| Compound | Space group | Method | Bulk modulus [GPa] |
|---|---|---|---|
| TlSeO2F | P21/m | SevenNet-0 (machine-learned potential) | 10 |
| cubic CoInSn | F-43m, No. 216 | PET-OMat-S (machine-learned potential) | 88 |